cubic Rb₃Bi / hybrid DFT (HSE06) / volume per atom 46.2 Å3/atom
ScCu2Al3 (P6/mmm) / r2SCAN+SOC / volume per atom 15.6 Å3/atom
Fe4S2TeSe (P4mm) / rev-vdW-DF2 / volume per atom 17.9 Å3/atom
Cs₂RbMnO₄ (Imm2) / hybrid DFT (HSE06) / volume per atom 23.2 Å3/atom